DFT results

LAK on r²SCAN geometries run on non-crystalline InGaZnO₄, Zn atom (with a share of the trapped electrons; neighbours O at 2.02, 2.05 and 2.08 Å; nearest metal Ga at 2.50 Å; 1.48 Å from the defect) at an O vacancy (charge 0; the missing O was bonded to 1 Ga and 2 Zn; nearest metals Ga at 1.5 Å, Zn at 1.5 Å, Zn at 2.2 Å, Ga at 3.2 Å and Ga at 3.6 Å) (remark: such values missed their lab check; a learned potential made the glass) finished: zinc-67 quadrupolar coupling C_Q = 27.0 MHz, asymmetry parameter η of the electric field gradient tensor = 0.43